transition-state theory on r2SCAN+rVV10 gives the reaction O-[C5H15N2Si]* + HfCl4 → O-HfCl3* + [C5H15N2Si]Cl at a full inhibitor layer of tris(dimethylamino)(methyl)silane (bound by SiMe(NMe2)3 + H* → SiC5H15N2* + C2H7N; 1.4 per nm²) on non-crystalline SiO$_2$ with 4.1 surface OH groups per square nanometer (in-plane cell area 1.45 nm², pressure of the gas 10 Pa) (remark: not checked against measurements; an unconfirmed saddle; one patch of a glass that a learned potential made; other bonds change too; the slab has a lower form; with estimated vibrations) a log10 of the net turnover frequency in s⁻¹ at 150 °C, neglecting competing reactions of -8.6, a log10 of the net turnover frequency in s⁻¹ at 250 °C, neglecting competing reactions of -7.0 and a log10 of the net turnover frequency in s⁻¹ at 350 °C, neglecting competing reactions of -5.9.
transition-state theory on optB88-vdW//r2SCAN+rVV10 gives bis(tert-butylimido)bis(dimethylamido)molybdenum adsorbed on a full inhibitor layer of butanethiol (bound by BuSH → C4H9S* + ½ H2; 5.9 per nm²) on bare molybdenum(110) (1.54 nm² surface unit cell) (remark: not checked against measurements; with estimated vibrations) a log10 of the first-order rate constant for molecular desorption in s⁻¹ at 150 °C of 10.2 and a log10 of the first-order rate constant for molecular desorption in s⁻¹ at 250 °C of 12.0.
r²SCAN gives an O atom (bonded to 1 In, 1 Ga and 1 Zn; to 2 In, 1 Ga and 1 Zn without the defect; 2.96 Å from the defect) at an O vacancy (charge +2; the missing O was bonded to 1 In and 3 Zn; nearest metals Zn at 1.9 Å, Zn at 2.1 Å, In at 2.6 Å, Zn at 2.9 Å and Ga at 3.3 Å) in non-crystalline InGaZnO$_4$ formed by cooling at 270 kelvin per picosecond (remark: not checked against measurements; a learned potential made the glass; includes a lasting rearrangement of the glass; without the cell's charged background, about 0.2 eV higher per unit of positive charge; with the core hole its sign may differ) an initial-state chemical shift of the O 1s binding energy from its mean in the defect-free film of 0.09 eV and an initial-state O 1s core-level shift (CLS) from the same atom's binding energy in the pristine structure of -0.05 eV.
r2SCAN molecular dynamics gives one impact of a neutral 50 eV Ar atom on bare monoclinic HfO2(-111) (incident along the normal, aimed at a point 0.1 Å from the middle of the widest gap between the top atoms, on a line that passes 0.30 Å from O 2.0 Å below the top and 1.78 Å from Hf 1.5 Å below the top, slab at 0 K, depths below the host's highest atom, negative above it) (remark: one trajectory, not a mean) a depth of the impinging particle after 24.8 fs of simulation time of 0.91 Å, a depth of the impinging particle after 29.8 fs of simulation time of 1.32 Å, a depth of the impinging particle after 72.3 fs of simulation time of 2.31 Å, a depth of the impinging particle after 146.2 fs of simulation time of 2.97 Å, a depth of the impinging particle after 188.6 fs of simulation time of 2.59 Å and a depth of the impinging particle after 272.8 fs of simulation time of 2.44 Å.